Computed values

GGA-PBEsol gives the (100) surface of chalcostibite CuSbS2 (Pnma) (12.0 Å film) an E_vac − E_CBM of 4.84 eV. Measurements on CuSbS2 (Pnma) find an electron affinity of 3.43 eV (XPS). SevenNet-0 (machine-learned potential) predicts that CdGe2P4Zn (I-4) has a volume of 21.8 Å^3/atom.